Within PBEsol, Li2SnN2 (P-3m1) (remark: doubtful: it includes the strain energy of another functional's geometry) is found to have a ΔH_f of -0.34 eV/atom.